Within r2SCAN-D4/SMD//B3LYP-D4, the aqueous HF + Zr(OH)3(OZrF(OH)2) reaction that gives ZrF2(OH)2 + Zr(OH)4 (pure water as a continuum only, non-dissociated solutes at 1 mol/L) (remark: checked against only a few measurements; the continuum hydrates HF too weakly) is found to have a reaction free energy at 25 °C of -46.4 kJ mol⁻¹.
Within PBE0-D3(BJ)/SMD//B3LYP-D4, the aqueous reaction H2SO4 + Ti(OH)3(NHTi(OH)3) → Ti(OH)3(OS(O)2(OH)) + Ti(OH)3(NH2) (undissociated molecules at 1 mol/L in pure water, no explicit solvent) (remark: checked against only a few measurements) is found to have a reaction free energy at 25 °C of -94.6 kJ mol⁻¹.
the aqueous reaction H2O2 + SiH(SiH3)2(OSiH3) → H2O + Si(OH)(SiH3)2(OSiH3) (undissociated molecules at 1 mol/L in pure water, no explicit solvent) was studied in r2SCAN-D4/SMD//B3LYP-D4 (remark: checked against only a few measurements), where its reaction free energy at 25 °C equals -426.7 kJ mol⁻¹.
Within ωB97M-V/SMD//B3LYP-D4, the transformation of CH3C(O)OOH plus SiH(OH)(SiH3)(OSiH3) into CH3COOH plus Si(OH)2(SiH3)(OSiH3) under aqueous conditions (pure water as a continuum only, non-dissociated solutes at 1 mol/L) (remark: checked against only a few measurements) is found to have a reaction free energy at 25 °C of -453.1 kJ mol⁻¹ and a reaction energy (electronic, no ZPE or thermal corrections) of -460.3 kJ mol⁻¹.
Within PBE0-D3(BJ)/SMD//B3LYP-D4, the transformation of HF plus SiH(OH)(GeH3)(SiH3) into SiF(OH)(GeH3)(SiH3) plus H2 under aqueous conditions (pure water as a continuum only, non-dissociated solutes at 1 mol/L) (remark: checked against only a few measurements; the continuum hydrates HF too weakly) is found to have a reaction free energy at 25 °C of -98.3 kJ mol⁻¹.
Within PBE0-D3(BJ)/SMD//B3LYP-D4, the transformation of HF plus SiH2(OH)(AsH2) into SiH2F(OH) plus AsH3 under aqueous conditions (pure water as a continuum only, non-dissociated solutes at 1 mol/L) (remark: checked against only a few measurements; the continuum hydrates HF too weakly) is found to have a reaction free energy at 25 °C of -99.7 kJ mol⁻¹.
the transformation of HF plus SiH2(GeH3)2 into SiH2F(GeH3) plus GeH4 under aqueous conditions (pure water as a continuum only, non-dissociated solutes at 1 mol/L) was studied in r2SCAN-D4/SMD//B3LYP-D4 (remark: checked against only a few measurements; the continuum hydrates HF too weakly), where its reaction free energy at 25 °C equals -87.4 kJ mol⁻¹.
the aqueous reaction H3PO4 + H4O4Si2 (SMILES O[Si]1(O)O[SiH2]O1) → Si(OH)2(OSiH2OH)(OP(O)(OH)2) (pure water as a continuum only, non-dissociated solutes at 1 mol/L) was studied in ωB97M-V/C-PCM//B3LYP-D4 (remark: checked against only a few measurements), where its reaction free energy at 25 °C equals -85.7 kJ mol⁻¹.
the transformation of CH3C(O)OOH plus GeH(GeH3)2(SiH3) into CH3COOH plus Ge(OH)(GeH3)2(SiH3) under aqueous conditions (pure water as a continuum only, non-dissociated solutes at 1 mol/L) was studied in DLPNO-CCSD(T)/CBS//B3LYP-D4 plus ωB97M-V/SMD solvation (remark: checked against only a few measurements), where its reaction free energy at 25 °C equals -355.7 kJ mol⁻¹.
Within PBE0-D3(BJ)/SMD//B3LYP-D4, the transformation of HF plus Ge(OH)(GeH3)(SiH3)2 into GeH4 plus GeF(OH)(SiH3)2 under aqueous conditions (pure water as a continuum only, non-dissociated solutes at 1 mol/L) (remark: checked against only a few measurements; the continuum hydrates HF too weakly) is found to have a reaction free energy at 25 °C of -23.9 kJ mol⁻¹.
Within LC-ωPBE-D3(BJ)/SMD//B3LYP-D4, the transformation of H2O plus SiH(GeH3)3 into SiH(OH)(GeH3)2 plus GeH4 under aqueous conditions (pure water as a continuum only, non-dissociated solutes at 1 mol/L) (remark: checked against only a few measurements) is found to have a reaction free energy at 25 °C of -39.9 kJ mol⁻¹.
the aqueous reaction H2O2 + Ge(OH)4 → H2O + Ge(OH)3(OOH) (undissociated molecules at 1 mol/L in pure water, no explicit solvent) was studied in ωB97M-V/SMD//B3LYP-D4 (remark: checked against only a few measurements), where its reaction free energy at 25 °C equals 21.4 kJ mol⁻¹ and its reaction energy (electronic, no ZPE or thermal corrections) equals 11.9 kJ mol⁻¹.
Within ωB97M-V/SMD//B3LYP-D4, the aqueous reaction HF + Si(OH)3(GeH3) → SiF(OH)3 + GeH4 (undissociated molecules at 1 mol/L in pure water, no explicit solvent) (remark: checked against only a few measurements; the continuum hydrates HF too weakly) is found to have a reaction free energy at 25 °C of -145.7 kJ mol⁻¹ and a reaction energy (electronic, no ZPE or thermal corrections) of -137.9 kJ mol⁻¹.
the transformation of HF plus GeF(OH)2(SiH3) into GeF2(OH)2 plus SiH4 under aqueous conditions (pure water as a continuum only, non-dissociated solutes at 1 mol/L) was studied in r2SCAN-D4/SMD//B3LYP-D4 (remark: checked against only a few measurements; the continuum hydrates HF too weakly), where its reaction free energy at 25 °C equals -36.5 kJ mol⁻¹.
the transformation of H3PO4 plus SiH3(NHSiH3) into SiH3(NH2) plus P(O)(OH)2(OSiH3) under aqueous conditions (pure water as a continuum only, non-dissociated solutes at 1 mol/L) was studied in ωB97M-V/SMD//B3LYP-D4 (remark: checked against only a few measurements), where its reaction free energy at 25 °C equals -27.4 kJ mol⁻¹ and its reaction energy (electronic, no ZPE or thermal corrections) equals -29.9 kJ mol⁻¹.
the transformation of CH3C(O)OOH plus SiH2(OH)(SiH2OH) into CH3COOH plus SiH2(OH)(OSiH2OH) under aqueous conditions (pure water as a continuum only, non-dissociated solutes at 1 mol/L) was studied in ωB97M-V/C-PCM//B3LYP-D4 (remark: checked against only a few measurements), where its reaction free energy at 25 °C equals -574.4 kJ mol⁻¹.
Within DLPNO-CCSD(T)/CBS//B3LYP-D4 plus ωB97M-V/SMD solvation, the aqueous process yielding SiF3(OS(O)2(OH)) + Si(OH)4 from H2SO4 + Si(OH)3(OSiF3) (pure water as a continuum only, non-dissociated solutes at 1 mol/L) (remark: checked against only a few measurements) is found to have a reaction free energy at 25 °C of 49.7 kJ mol⁻¹.
Within DLPNO-CCSD(T)/CBS//B3LYP-D4 plus ωB97M-V/SMD solvation, the transformation of HF plus Ge(OH)2(GeH3)2 into GeH4 plus GeF(OH)2(GeH3) under aqueous conditions (pure water as a continuum only, non-dissociated solutes at 1 mol/L) (remark: checked against only a few measurements; the continuum hydrates HF too weakly) is found to have a reaction free energy at 25 °C of -48.6 kJ mol⁻¹.
Within LC-ωPBE-D3(BJ)/SMD//B3LYP-D4, the aqueous NH3 + Sn(OH)2(CH3)(OSn(OH)2(CH3)) reaction that gives Sn(OH)2(CH3)(NH2) + Sn(OH)3(CH3) (pure water as a continuum only, non-dissociated solutes at 1 mol/L) (remark: checked against only a few measurements) is found to have a reaction free energy at 25 °C of 16.4 kJ mol⁻¹.
the aqueous reaction HF + Zn(OH)(OIn(OH)2(H2O))(H2O)2 → InF(OH)2(H2O) + Zn(OH)2(H2O)2 (undissociated molecules at 1 mol/L in pure water, no explicit solvent) was studied in r2SCAN-D4/SMD//B3LYP-D4 (remark: checked against only a few measurements; the continuum hydrates HF too weakly), where its reaction free energy at 25 °C equals 21.6 kJ mol⁻¹.
Within ωB97M-V/C-PCM//B3LYP-D4, the transformation of HF plus GeH(OH)(SiH3)2 into H2 plus GeF(OH)(SiH3)2 under aqueous conditions (pure water as a continuum only, non-dissociated solutes at 1 mol/L) (remark: checked against only a few measurements) is found to have a reaction free energy at 25 °C of -50.8 kJ mol⁻¹.
Within r2SCAN-D4/SMD//B3LYP-D4, the aqueous reaction H3PO4 + Sb(OH)2(OSb(OH)2) → P(O)(OH)2(OSb(OH)2) + Sb(OH)3 (undissociated molecules at 1 mol/L in pure water, no explicit solvent) (remark: checked against only a few measurements) is found to have a reaction free energy at 25 °C of -27.1 kJ mol⁻¹.
the transformation of Si(NH2)3(OSiH3) plus H2O into Si(OH)(NH2)3 plus SiH3(OH) under aqueous conditions (pure water as a continuum only, non-dissociated solutes at 1 mol/L) was studied in PBE0-D3(BJ)/SMD//B3LYP-D4 (remark: checked against only a few measurements), where its reaction free energy at 25 °C equals 7.5 kJ mol⁻¹.
Within r2SCAN-D4/SMD//B3LYP-D4, the reaction of Si(OH)3(OSi(OH)3) with H2SO4 in water to give Si(OH)3(OS(O)2(OH)) and Si(OH)4 (pure water as a continuum only, non-dissociated solutes at 1 mol/L) (remark: checked against only a few measurements) is found to have a reaction free energy at 25 °C of 14.3 kJ mol⁻¹.
the aqueous reaction H3PO4 + Ge(OH)3(OGeF2(OH)) → P(O)(OH)2(OGeF2(OH)) + Ge(OH)4 (undissociated molecules at 1 mol/L in pure water, no explicit solvent) was studied in DLPNO-CCSD(T)/CBS//B3LYP-D4 plus ωB97M-V/SMD solvation (remark: checked against only a few measurements), where its reaction free energy at 25 °C equals 15.7 kJ mol⁻¹.
the transformation of H2O plus SiCl2(OH)2 into HCl plus SiCl(OH)3 under aqueous conditions (pure water as a continuum only, non-dissociated solutes at 1 mol/L) was studied in ωB97M-V/SMD//B3LYP-D4 (remark: checked against only a few measurements), where its reaction free energy at 25 °C equals -17.5 kJ mol⁻¹ and its reaction energy (electronic, no ZPE or thermal corrections) equals -4.0 kJ mol⁻¹.
the reaction Si(CH3)3(NHSi(NH2)3) + HF = Si(CH3)3(NH2) + SiF(NH2)3 (aqueous, as written) (pure water as a continuum only, non-dissociated solutes at 1 mol/L) was studied in PBE0-D3(BJ)/SMD//B3LYP-D4 (remark: checked against only a few measurements; the continuum hydrates HF too weakly), where its reaction free energy at 25 °C equals -83.1 kJ mol⁻¹.
Within ωB97M-V/C-PCM//B3LYP-D4, the aqueous reaction H3PO4 + GaCl2(NH2)(H2O) → NH3 + P(O)(OH)2(OGaCl2(H2O)) (undissociated molecules at 1 mol/L in pure water, no explicit solvent) (remark: checked against only a few measurements) is found to have a reaction free energy at 25 °C of 18.2 kJ mol⁻¹.
Within DLPNO-CCSD(T)/CBS//B3LYP-D4 plus ωB97M-V/SMD solvation, the aqueous reaction CH3C(O)OOH + SiH(GeH3)3 → CH3COOH + SiH(GeH3)2(OGeH3) (undissociated molecules at 1 mol/L in pure water, no explicit solvent) (remark: checked against only a few measurements) is found to have a reaction free energy at 25 °C of -415.1 kJ mol⁻¹.
Within r2SCAN-D4/SMD//B3LYP-D4, the transformation of CH3C(O)OOH plus GeHF(GeH3)2 into CH3COOH plus GeF(OH)(GeH3)2 under aqueous conditions (pure water as a continuum only, non-dissociated solutes at 1 mol/L) (remark: checked against only a few measurements) is found to have a reaction free energy at 25 °C of -367.6 kJ mol⁻¹.
Within DLPNO-CCSD(T)/CBS//B3LYP-D4 plus ωB97M-V/SMD solvation, the aqueous reaction H2O + Ge(OH)3(NHGeH3) → GeH3(NH2) + Ge(OH)4 (undissociated molecules at 1 mol/L in pure water, no explicit solvent) (remark: checked against only a few measurements) is found to have a reaction free energy at 25 °C of -12.8 kJ mol⁻¹.
Within r2SCAN-D4/SMD//B3LYP-D4, the transformation of NH2OH plus SiH(SiH3)3 into SiH(ONH2)(SiH3)2 plus SiH4 under aqueous conditions (pure water as a continuum only, non-dissociated solutes at 1 mol/L) (remark: checked against only a few measurements) is found to have a reaction free energy at 25 °C of -45.4 kJ mol⁻¹.